Computed values

r2SCAN run on Y3Sc2SiTe5 (space group C2/m, #12), under biaxial strain of +1.6% in the (010) plane finished: maximum distance from Si to its first-shell neighbors = 2.984 Å, strain component in the direction normal to (010) = -0.505 %
r2SCAN run on Ir2Ni2Ge3Si (space group Pm), -1.5% biaxial strain in the (010) plane finished: maximum distance from Si to its first-shell neighbors = 2.460 Å, strain component in the direction normal to (010) = 1.791 %
HSE06 run on orthorhombic BeSiN2 (space group Pna21), -1.5% biaxial strain in the (010) plane finished: maximum distance from Si to its first-shell neighbors = 1.734 Å, strain component in the direction normal to (010) = 0.703 %
r2SCAN+D3(BJ) run on C3H6Cl6Si3 (space group P-1, #2), 0.5 GPa finished: maximum distance from Si to its first-shell neighbors = 2.066 Å, ΔV/V = -4.938 %
PBEsol run on SnGe4Si7 (space group Cm, #8), under biaxial strain of -2% in the (010) plane finished: maximum distance from Si to its first-shell neighbors = 2.521 Å, strain component in the direction normal to (010) = 1.145 %
HSE06 run on open-framework Si (Si24) (space group Cmcm, #63) finished: maximum distance from Si to its first-shell neighbors = 2.372 Å
r2SCAN run on Co6SiGe3 (space group Cm, #8), uniaxial strain ε = -3.6% along [001] finished: maximum distance from Si to its first-shell neighbors = 2.491 Å, mean transverse normal strain = 1.170 %
r2SCAN run on HfTiSi4 (space group F222, #22), under biaxial strain of -2.4% in the (001) plane finished: maximum distance from Si to its first-shell neighbors = 3.251 Å, strain component in the direction normal to (001) = 0.610 %
r2SCAN run on Ru3Al2Si (space group Cmmm, #65), under biaxial strain of +3% in the (100) plane finished: maximum distance from Si to its first-shell neighbors = 2.557 Å, strain component in the direction normal to (100) = -2.147 %
r2SCAN run on Zr3MoRu2Si3 (space group Amm2, #38), uniaxial strain ε = -1.5% along [001] finished: maximum distance from Si to its first-shell neighbors = 2.820 Å, mean transverse normal strain = 0.463 %
PBEsol run on UCo2Si2 (space group Fmmm), +1% biaxial strain in the (001) plane finished: maximum distance from Si to its first-shell neighbors = 2.349 Å, strain component in the direction normal to (001) = -1.297 %
r2SCAN run on Si13C (space group Imm2, #44), 15 GPa finished: maximum distance from Si to its first-shell neighbors = 2.283 Å, ΔV/V = -10.95 %
r2SCAN run on orthorhombic Ni2Si, uniaxial strain ε = -1% along [010] finished: maximum distance from Si to its first-shell neighbors = 2.728 Å, mean transverse normal strain = 0.415 %
r2SCAN run on C2Si3 (space group Imma) finished: maximum distance from Si to its first-shell neighbors = 1.908 Å
r2SCAN run on Cu6SiGe (space group Pmm2, #25), uniaxial strain ε = -3% along [100] finished: maximum distance from Si to its first-shell neighbors = 2.663 Å, mean transverse normal strain = 1.132 %
r2SCAN run on Ge6Si5C3 (space group Cm), +1% uniaxial strain along [001] finished: maximum distance from Si to its first-shell neighbors = 2.356 Å, mean transverse normal strain = -0.262 %
r2SCAN run on Y2Re2CSi2 (space group C2/m), at 9 GPa finished: maximum distance from Si to its first-shell neighbors = 2.451 Å, ΔV/V = -5.231 %
r2SCAN run on Y6PbGe3Si4 (space group P1, #1), under biaxial strain of -1.5% in the (001) plane finished: maximum distance from Si to its first-shell neighbors = 2.414 Å, strain component in the direction normal to (001) = 1.111 %
HSE06+D3 run on SiSe2 (space group Ibam, #72), uniaxial strain ε = +0.75% along [100] finished: maximum distance from Si to its first-shell neighbors = 2.275 Å
HSE06 run on Al4SiO8 (space group C2/m, #12), under biaxial strain of -1.2% in the (001) plane finished: maximum distance from Si to its first-shell neighbors = 1.838 Å, strain component in the direction normal to (001) = 0.723 %
r2SCAN run on Sn4GeSi3 (space group Cm, #8), under biaxial strain of +0.8% in the (001) plane finished: maximum distance from Si to its first-shell neighbors = 2.696 Å, strain component in the direction normal to (001) = -0.578 %
r2SCAN run on TiMo2TaSi4 (space group Pmm2), -1.2% biaxial strain in the (100) plane finished: maximum distance from Si to its first-shell neighbors = 3.158 Å, strain component in the direction normal to (100) = 1.136 %
r2SCAN run on Zr2PtNiSi4 (space group Cmc21, #36), under biaxial strain of +0.75% in the (001) plane finished: maximum distance from Si to its first-shell neighbors = 3.049 Å, strain component in the direction normal to (001) = -0.674 %
PBEsol run on MnFe14Si (space group Cmmm, #65), uniaxial strain ε = +1.5% along [100] finished: maximum distance from Si to its first-shell neighbors = 2.416 Å, mean transverse normal strain = -0.555 %